First-principles data

| compound | symmetry | method | remark | formation energy [eV/atom] |
|---|---|---|---|---|
| monoclinic Ni$_{3}$P$_{2}$Cl$_{2}$ | C2/m | PET-OMat-S (machine-learned potential) | - | -0.43 |
| monoclinic NaBiTi$_{2}$O$_{6}$ | C2/m | SevenNet-l3i5 (machine-learned potential) | - | -2.41 |
| AgInCl₄ | No. 12 | revTPSS | doubtful: it includes the strain energy of another functional's geometry | -0.86 |
| tetragonal RuNiSi$_{2}$ | P4/mmm | PBEsol | - | -0.54 |